Calculated properties

## cubic O4Ru
r²SCAN with spin–orbit coupling results
valence-band spin splitting Δ_v: 0.00 meV
spin-orbit-induced spin splitting in the conduction band: 0.00 meV

## Al2Na7Sb5 [#11]
r²SCAN with spin–orbit coupling results
valence-band spin splitting Δ_v: 0.00 meV
k-linear spin-splitting coefficient of the valence band: 0.00 eV Å
spin-orbit-induced spin splitting in the conduction band: 0.00 meV
k-linear conduction-band spin-splitting coefficient: 0.00 eV Å

## As3HfO12Ta [#161]
r²SCAN with spin–orbit coupling results
valence-band spin splitting Δ_v: 0.00 meV
spin-orbit-induced spin splitting in the conduction band: 8 meV
k-linear conduction-band spin-splitting coefficient: 0.11 eV Å

## WMoO6 [P21/c]
r²SCAN with spin–orbit coupling results
valence-band spin splitting Δ_v: 0.00 meV
k-linear spin-splitting coefficient of the valence band: 0.00 eV Å
spin-orbit-induced spin splitting in the conduction band: 0.00 meV
k-linear conduction-band spin-splitting coefficient: 0.00 eV Å

## B3O9RbSr4 [#40]
r²SCAN with spin–orbit coupling results
valence-band spin splitting Δ_v: 0.00 meV
spin-orbit-induced spin splitting in the conduction band: 0.00 meV

## CsAg2InBr6 [R3]
r²SCAN with spin–orbit coupling results
valence-band spin splitting Δ_v: 54 meV
spin-orbit-induced spin splitting in the conduction band: 0.00 meV

## RbTlO [C2/m]
r²SCAN with spin–orbit coupling results
valence-band spin splitting Δ_v: 0.00 meV
k-linear spin-splitting coefficient of the valence band: 0.00 eV Å
spin-orbit-induced spin splitting in the conduction band: 0.00 meV
k-linear conduction-band spin-splitting coefficient: 0.00 eV Å

## K3RbSn2Zn2 [#6]
r²SCAN with spin–orbit coupling results
valence-band spin splitting Δ_v: 0.00 meV
spin-orbit-induced spin splitting in the conduction band: 4 meV